bare RuAl (110) substrate, surface Ru atom (bonded to H, 6 Al and 4 Ru, and to Si of the adsorbate; 0.1 Å above the adsorbate-free surface's top heavy atom; one of 2 alike) beside reacted SiH2(NMe2)2 (split into C4H12N2Si (on Al and Ru) and 2 × H (on Ru)), θ = 1.00 nm⁻²; r2SCAN+rVV10 (remark: other products may be lower); bond length Ru-H 1.76 Å; shortest bond length Ru-Al 2.56 Å; longest bond length Ru-Al 2.66 Å; shortest bond length Ru-Ru 2.89 Å; longest bond length Ru-Ru 3.02 Å; bond length Ru-Si (to the adsorbate) 2.35 Å
adsorbate-free Ru (0001) facet, surface Ru atom (bonded to H and 9 Ru; level with the adsorbate-free surface's top heavy atom; one of 2 alike) beside reacted PhSH (split into C6H5S (on Ru) and H (on Ru)), θ = 0.99 nm⁻²; r2SCAN+rVV10 (remark: other products may be lower); bond length Ru-H 1.92 Å; shortest bond length Ru-Ru 2.55 Å; longest bond length Ru-Ru 2.79 Å